First-principles data

According to r2SCAN+rVV10, Al2PdS4 in I4/m has a density of 3.39 g/cm³, an energy above competing phases of 62 meV/atom and a cohesive energy of 4.44 eV/atom. At the DFT (r2SCAN) level, Pd2As in Imm2 (nonmagnetic calculation) shows a density of 9.75 g/cm³, a cohesive energy of 4.04 eV/atom and a states at Fermi level of 0.346 per eV per atom. Experiment gives Pd2As (palladoarsenide, P2/m) a density of 10.4 g/cm³. At the DFT (r2SCAN) level, Pt3O4 (triplatinum tetroxide) in Pm-3n shows a net magnetic moment of 0.0 μB/atom. At the r2SCAN+rVV10 level, pharmacolite (CaHAsO4·2H2O) shows a density of 2.84 g/cm³, an energy above competing phases of 1 meV/atom and a cohesive energy of 4.22 eV/atom. Measurements on it find a density of 2.68 g/cm³ (pharmacolite, monoclinic). According to DFT (PBE), L21 AlNi2Sc has a volume of 14 Å³/atom. According to DFT (PBE), K2NiAs2 in Cmcm has a formation energy of -0.3 eV/atom. According to r2SCAN+rVV10, Zn2HgBr6 in C2/m has a formation energy of -0.8 eV/atom. According to DFT (r2SCAN), ThMn4Sn2 in P42/mnm has a calculated band gap of 0.0 eV. At the hybrid DFT (HSE06) level, Na3ZnO5P in Pna2_1 shows a formation energy of -2.1 eV/atom. At the DFT (r2SCAN) level, AuCaP in P-6m2 shows a density of 7.06 g/cm³, an energy above competing phases of 27 meV/atom, a cohesive energy of 3.95 eV/atom and a states at Fermi level of 0.26 per eV per atom. According to r2SCAN+D4, SOBr2 in P2_1/c has a density of 3.22 g/cm³ and an energy above competing phases of 7 meV/atom. According to DFT (r2SCAN), AcSCl in F-43m has a net magnetic moment of 0.0 μB/atom.